- Pd2Cu3Ga8 [Cmmm], (010) surface, 18.4 Å film: r2SCAN (remark: doubtful) work function 4.41 eV
- ScPdAuAg [I-4m2, #119], Ag_Sc^0 defect, 32-atom cell, from the pure elements: GAM (remark: doubtful: it includes the strain energy of another functional's geometry) formation energy 1.25 eV
- BaCaPtAl [R3m, #160], Sr_Ba defect, 1 in 7: AM05 density of states within about 0.4 eV of the Fermi level 0.832 states/eV per atom
- BaSb2B2O7 [R32]: HSE06 lattice constant a 5.084 Å, lattice constant c 22.26 Å, density 5.143 g/cm³, mean distance to the nearest neighbour 1.666 Å, mean distance from Sb to its 3 nearest neighbours 1.953 Å
- In4Ga3N7 [Cm, #8]: HSE06 calculated widest gap near the Fermi level 1.040 eV, calculated gap between filled and empty levels 1.040 eV
- Al8AsSb7 [P3m1, #156], Cd_Al defect (site 6 of 8), 1 in 32: HSE06 (remark: doubtful) calculated widest gap near the Fermi level 0.699 eV, net spin moment of the cell 0.000 μB, largest spin moment on one atom 0.000 μB
- cubic Pt3Al, Sn_Al defect, 1 in 8: AM05 (remark: doubtful: it includes the strain energy of another functional's geometry) substitution energy 1.23 eV
- PtIn5 [I4/mcm, #140]: r2SCAN (remark: doubtful) density of states within about 0.4 eV of the Fermi level 0.223 states/eV per atom